Calculated properties

According to r²SCAN+rVV10, AlTl<sub>4</sub>F<sub>7</sub> in C2/m, #12 has an electron effective mass m<sub>e</sub>* along the b direction of 0.34 m0, an electron m* at 3° relative to [10−1] of 1.6 m0 and an electron m* at 13° relative to [101] of 5.3 m0.

At the r2SCAN meta-GGA level, Rb2CaSi4O10 in P-1 shows an effective electron mass along a direction 19° from [010] of 0.48 m0, an electron m* at 29° relative to [10−1] of 0.50 m0 and an electron m* at 14° relative to [101] of 0.54 m0.

According to r²SCAN+U, NdVO3 in P-1 has an effective electron mass along a direction 28° from [010] of 9.7 m0, a m<sub>e</sub>* at 12° from the (100) plane normal of 11 m0 and an electron m* at 11° relative to [011] of 27 m0.

At the r2SCAN meta-GGA level, Na2Rh2US6 in C2/m shows an effective electron mass at 6° to the a direction of 1.1 m0, an electron effective mass m<sub>e</sub>* along the b direction of 1.1 m0 and an electron effective mass at 6° from c* of 3.2 m0.

At the r²SCAN+U level, NiBiLi<sub>4</sub>O<sub>6</sub> in C2, #5 shows an effective electron mass at 11° to the a direction of 3.5 m0, an electron effective mass at 11° from c* of 4.6 m0 and an electron effective mass m<sub>e</sub>* along the b direction of 5.7 m0.

At the r²SCAN+rVV10 level, K<sub>2</sub>GeSeS<sub>2</sub> in P-1, #2 shows an electron m* at 8° relative to the c axis of 0.75 m0, an electron m* at 24° relative to [11−1] of 2.3 m0 and a m<sub>e</sub>* at 12° from the (100) plane normal of 4.2 m0.

At the r²SCAN+rVV10 level, AlGaHgTe<sub>2</sub>Se<sub>2</sub> in C2, #5 shows an effective electron mass at 4° to the a direction of 0.15 m0, an electron effective mass m<sub>e</sub>* along the b direction of 0.20 m0 and an electron effective mass at 4° from c* of 0.25 m0.

According to r2SCAN meta-GGA, LaMg3P3 in P63/mmc has a m<sub>n</sub>* parallel to the (001) plane of 0.41 m0 and an effective electron mass in the c direction of 1.2 m0.

At the r2SCAN meta-GGA level, PuY<sub>3</sub>Cs<sub>3</sub>O<sub>8</sub> in R-3m, #166 shows a m<sub>n</sub>* parallel to the (001) plane of 4.4 m0 and an effective electron mass in the c direction of 5.0 m0.

According to r²SCAN+rVV10, Zr<sub>2</sub>MgNa<sub>2</sub>Se<sub>6</sub> in C2/m, #12 has an electron effective mass m<sub>e</sub>* along the b direction of 0.40 m0, an electron m* at 10° relative to [101] of 0.80 m0 and an electron m* at 5° relative to [10−1] of 3.0 m0.

At the r²SCAN+rVV10 level, K<sub>3</sub>SiTe<sub>3</sub> in C2/m, #12 shows an electron m* at 7° relative to the c axis of 0.44 m0, an electron effective mass m<sub>e</sub>* along the b direction of 0.76 m0 and a m<sub>e</sub>* at 7° from the (100) plane normal of 0.82 m0.

At the r2SCAN meta-GGA level, Pb<sub>2</sub>Ag<sub>2</sub>RbF<sub>7</sub> in Immm, #71 shows an effective electron mass in the c direction of 0.45 m0, an effective mass of electrons along the crystallographic a axis of 0.50 m0 and an electron effective mass m<sub>e</sub>* along the b direction of 0.65 m0.

According to r²SCAN+rVV10, ScCoCsSe<sub>3</sub> in Cmcm, #63 has an effective electron mass in the c direction of 1.1 m0 and an effective mass of electrons along the crystallographic a axis of 2.0 m0.

According to r²SCAN+rVV10, MgBa<sub>2</sub>AsP in Cmc2<sub>1</sub>, #36 has an effective mass of electrons along the crystallographic a axis of 0.26 m0, an effective electron mass in the c direction of 0.72 m0 and an electron effective mass m<sub>e</sub>* along the b direction of 0.94 m0.

At the r2SCAN meta-GGA level, Li2PaRuO6 in R-3 shows a m<sub>n</sub>* parallel to the (001) plane of 2.0 m0 and an effective electron mass in the c direction of 2.3 m0.

At the r2SCAN meta-GGA level, Nb<sub>2</sub>Ba<sub>4</sub>O<sub>9</sub> in P6<sub>3</sub>/m, #176 shows a m<sub>n</sub>* parallel to the (001) plane of 1.2 m0 and an effective electron mass in the c direction of 1.2 m0.

According to r²SCAN+rVV10, C15H20N4 in C2/m has a m<sub>e</sub>* at 6° from the (100) plane normal of 12 m0, an electron effective mass m<sub>e</sub>* along the b direction of 15 m0 and an electron m* at 6° relative to the c axis of 40 m0.

According to r2SCAN meta-GGA, CsCO in I4/mmm, #139 has a m<sub>n</sub>* parallel to the (001) plane of 0.48 m0 and an effective electron mass in the c direction of 0.87 m0.

According to r2SCAN meta-GGA, ReP<sub>4</sub> (rhenium tetraphosphide) in Pbca, #61 has an effective mass of electrons along the crystallographic a axis of 1.5 m0, an electron effective mass m<sub>e</sub>* along the b direction of 1.6 m0 and an effective electron mass in the c direction of 2.1 m0.

At the r2SCAN meta-GGA level, Ra<sub>4</sub>CaCu<sub>2</sub>O<sub>9</sub>C in Amm2, #38 (remark: Its Cu is formally divalent, but has no moment here. Opposed spins weren't tried, and may lie lower and have a far wider gap, so this state and its values may be false) shows an electron effective mass m<sub>e</sub>* along the b direction of 0.71 m0 and an effective electron mass in the c direction of 0.75 m0.

At the r²SCAN+U+rVV10 level, CoAgRbBr<sub>5</sub> in C2/c, #15 shows an effective electron mass in the c direction of 0.38 m0.

At the r²SCAN+rVV10 level, Bi<sub>2</sub>GaRb<sub>3</sub> in Ibam, #72 shows an effective mass of electrons along the crystallographic a axis of 0.079 m0, an effective electron mass in the c direction of 0.091 m0 and an electron effective mass m<sub>e</sub>* along the b direction of 0.096 m0.

According to r²SCAN+rVV10, CuC<sub>2</sub>N<sub>3</sub> (copper(I) dicyanamide) in Cmcm, #63 has an effective electron mass in the c direction of 0.20 m0, an effective mass of electrons along the crystallographic a axis of 0.55 m0 and an electron effective mass m<sub>e</sub>* along the b direction of 0.91 m0.

At the r2SCAN meta-GGA level, CdCu<sub>2</sub>O<sub>4</sub> in I4<sub>1</sub>/a, #88 shows a m<sub>n</sub>* parallel to the (001) plane of 1.5 m0 and an effective electron mass in the c direction of 5.4 m0.